Calculated properties

CsH2I (Pmmn), S substituting for I, 1 in 8
functional: r2SCAN
theoretical largest energy gap near the Fermi level: 3.119 eV

zinc-blende cadmium selenide (F-43m), cadmium-site strontium, 1 in 16
functional: ωB97X
theoretical largest energy gap near the Fermi level: 5.538 eV
theoretical HOMO-LUMO energy gap ΔEHL: 5.538 eV
experimental value: undoped CdSe (sphalerite, F-43m): band gap = 1.7 eV (300 K, direct)

rhombohedral Tl2CdSnCl6 (R3), tin-site indium, 1 in 4
functional: HSE06
remark: doubtful: a missing or small moment may come from starting with too little spin, or none
theoretical largest energy gap near the Fermi level: 1.759 eV
theoretical HOMO-LUMO energy gap ΔEHL: 0.000 eV

monoclinic Sn4Ge4SSe7 (Pm), neutral tin monovacancy (site 3 of 3), 32-atom cell
functional: DD-r2SCANH
theoretical largest energy gap near the Fermi level: 0.576 eV
theoretical HOMO-LUMO energy gap ΔEHL: 0.576 eV